DFT results

formula & space group & method & volume-normalized absorption cross-section of a small spherical particle in water, averaged over λ = 700–1350 nm [μm² per μm³] & volume-normalized absorption cross-section of a small spherical particle in water, averaged over λ = 400–700 nm [μm² per μm³] \\
\hline
YC & C2/m & r2SCAN+rVV10 & 9.1 & 28.9 \\